First-principles data

| Formula | System | Method | Remark | Result |
|---|---|---|---|---|
| amorphous InGaZnO4 (cooled at 3 K/ps) | O atom (bonded to 2 In and 2 Zn at 1.91 to 2.56 Å), defect-free, quenched sample 2 | r2SCAN with semicore states | such values missed their lab check; a learned potential made the glass; the sign means little, as η is near 1 | quadrupole coupling C_Q of ¹⁷O 3.48 MHz |
| amorphous In-Ga-Zn oxide (In:Ga:Zn = 4:2:3) | O atom (bonded to 1 In, 1 Ga and 2 Zn; 3.54 Å from the defect) at interstitial H (charge -1; as a hydroxyl; nearest metals Zn at 2.4 Å, Zn at 2.6 Å, Ga at 2.7 Å, In at 2.8 Å and In at 2.8 Å) | LAK on r2SCAN geometries | such values missed their lab check; a learned potential made the glass; metals trap two of the electrons, and in HSE06 such forms are almost never as stable as charge +1 | quadrupole coupling C_Q of ¹⁷O -2.61 MHz |
| amorphous In-Ga oxide (In:Ga = 1:2) | O atom (bonded to 2 In and 2 Ga; 3.18 Å from the defect) at an O vacancy holding one H (charge +1; as H on metal; the missing O was bonded to 1 In and 3 Ga; nearest metals Ga at 2.1 Å, Ga at 2.1 Å, In at 2.2 Å, Ga at 2.4 Å and Ga at 3.2 Å) | HSE06 on r2SCAN geometries | such values missed their lab check; a learned potential made the glass | quadrupole coupling C_Q of ¹⁷O 2.74 MHz |
| amorphous In-Ga-Zn-O (In:Ga:Zn = 1:3:2) | O atom (bonded to 2 Ga and 1 Zn; to 3 Ga and 1 Zn without the defect; 3.53 Å from the defect) at interstitial H (charge -1; as a hydroxyl; nearest metals Zn at 2.4 Å, In at 2.7 Å, Ga at 2.7 Å, Zn at 2.7 Å and In at 2.8 Å) | LAK on r2SCAN geometries | such values missed their lab check; a learned potential made the glass; metals trap two of the electrons, and in HSE06 such forms are almost never as stable as charge +1; includes a lasting rearrangement of the glass | quadrupole coupling C_Q of ¹⁷O -3.66 MHz |
| amorphous In-Ga-Zn-O (In:Ga:Zn = 2:1:1) | O atom (bonded to 3 In and 1 Ga; to 2 In, 1 Ga and 1 Zn without the defect; 3.77 Å from the defect) at an O vacancy holding two H (charge +2; as one H on metal and a hydroxyl; the missing O was bonded to 1 In, 1 Ga and 1 Zn; nearest metals Ga at 1.8 Å, Zn at 2.1 Å, In at 2.1 Å, Ga at 3.0 Å and Zn at 3.6 Å) | HSE06 on r2SCAN geometries | such values missed their lab check; a learned potential made the glass; includes a lasting rearrangement of the glass | quadrupole coupling C_Q of ¹⁷O 5.26 MHz |
| a-Ga-Zn-O (cation ratio Ga:Zn = 2:1) | O atom (bonded to 3 Ga; 2.97 Å from the defect) at interstitial H (charge -1; as H on metal; nearest metals Zn at 1.6 Å, Zn at 1.7 Å, Zn at 2.4 Å, Zn at 2.8 Å and Ga at 3.5 Å) | HSE06 on r2SCAN geometries | such values missed their lab check; a learned potential made the glass; usually not the lowest form at this charge; includes a lasting rearrangement of the glass | quadrupole coupling C_Q of ¹⁷O 5.18 MHz |
| amorphous In-Ga-Zn-O (In:Ga:Zn = 2:1:2) | O atom (bonded to 2 In and 1 Ga; 2.72 Å from the defect) at interstitial H (charge -1; as H on metal; nearest metals In at 1.9 Å, In at 2.0 Å, Zn at 3.1 Å, Zn at 3.2 Å and In at 3.3 Å) | HSE06 on r2SCAN geometries | such values missed their lab check; a learned potential made the glass; the structure isn't a minimum in HSE06; usually not the lowest form at this charge | quadrupole coupling C_Q of ¹⁷O 6.04 MHz |
| a-In-Ga-O (cation ratio In:Ga = 1:1) | O atom (bonded to 2 In and 1 Ga; 2.89 Å from the defect) at an O vacancy (charge 0; the missing O was bonded to 2 In and 1 Ga; nearest metals In at 1.8 Å, In at 2.3 Å, Ga at 3.0 Å, Ga at 3.1 Å and Ga at 3.3 Å) | HSE06 on r2SCAN geometries | such values missed their lab check; a learned potential made the glass | quadrupole coupling C_Q of ¹⁷O 6.14 MHz |
| a-Ga-Zn-O (cation ratio Ga:Zn = 1:2) | O atom (bonded to 1 Ga and 3 Zn; 2.99 Å from the defect) at interstitial H (charge -1; as a hydroxyl; nearest metals Zn at 2.4 Å, Ga at 2.5 Å, Zn at 2.5 Å, Zn at 2.5 Å and Ga at 3.0 Å) | HSE06 on r2SCAN geometries | such values missed their lab check; a learned potential made the glass; metals trap two of the electrons, and in HSE06 such forms are almost never as stable as charge +1 | quadrupole coupling C_Q of ¹⁷O -3.47 MHz |
| a-Ga2O3 | O atom (bonded to 2 Ga; to 3 Ga without the defect; 1.92 Å from the defect) at interstitial H (charge +1; as a hydroxyl; nearest metals Ga at 2.4 Å, Ga at 2.5 Å, Ga at 2.7 Å, Ga at 3.1 Å and Ga at 3.3 Å) | LAK on r2SCAN geometries | such values missed their lab check; a learned potential made the glass; includes a lasting rearrangement of the glass | quadrupole coupling C_Q of ¹⁷O 5.26 MHz |
| a-In2O3 | O atom (bonded to 4 In; 3.14 Å from the defect) at an O vacancy (charge +2; the missing O was bonded to 4 In; nearest metals In at 2.2 Å, In at 2.4 Å, In at 2.4 Å, In at 2.7 Å and In at 4.0 Å) | HSE06 on r2SCAN geometries | such values missed their lab check; a learned potential made the glass | quadrupole coupling C_Q of ¹⁷O 1.79 MHz |
| amorphous In-Ga-Zn-O (In:Ga:Zn = 1:1:4) | O atom (bonded to 1 In and 3 Zn at 1.90 to 2.46 Å), non-defective cell, melt-quench realization 1 | r2SCAN with semicore states | such values missed their lab check; a learned potential made the glass | quadrupole coupling C_Q of ¹⁷O 2.37 MHz |
| a-In-Ga-O (cation ratio In:Ga = 3:1) | O atom (of a hydroxyl; neighbours In at 2.19 Å (which has 6 O), In at 2.29 Å (6 O), In at 2.33 Å (6 O); H at 0.992 Å; 0.99 Å from the defect) at interstitial H (charge +1; as a hydroxyl; nearest metals In at 2.7 Å, In at 2.8 Å, In at 2.8 Å, In at 3.0 Å and In at 3.0 Å) | LAK on r2SCAN geometries | such values missed their lab check; a learned potential made the glass; includes a lasting rearrangement of the glass | quadrupole coupling C_Q of ¹⁷O -4.96 MHz; field-gradient asymmetry η 0.08 |
| amorphous In-Ga-Zn-O (In:Ga:Zn = 1:3:6) | O atom (bonded to 2 In, 1 Ga and 1 Zn; 2.57 Å from the defect) at an O vacancy holding one H (charge +1; as H on metal; the missing O was bonded to 2 In, 1 Ga and 1 Zn; nearest metals In at 1.8 Å, Zn at 2.2 Å, Ga at 2.2 Å, In at 2.5 Å and Zn at 3.4 Å) | LAK on r2SCAN geometries | such values missed their lab check; a learned potential made the glass; includes a lasting rearrangement of the glass | quadrupole coupling C_Q of ¹⁷O -2.75 MHz |
| a-In-Zn-O (cation ratio In:Zn = 2:1) | O atom (bonded to 1 In and 3 Zn at 1.88 to 2.25 Å), non-defective cell, melt-quench realization 2 | HSE06 on r2SCAN geometries | such values missed their lab check; a learned potential made the glass | quadrupole coupling C_Q of ¹⁷O 2.33 MHz |
| a-Ga-Zn-O (cation ratio Ga:Zn = 5:1) | O atom (bonded to 3 Ga at 1.85 to 1.91 Å), non-defective cell, melt-quench realization 2 | r²SCAN | such values missed their lab check; a learned potential made the glass | quadrupole coupling C_Q of ¹⁷O 5.96 MHz; field-gradient asymmetry η 0.44 |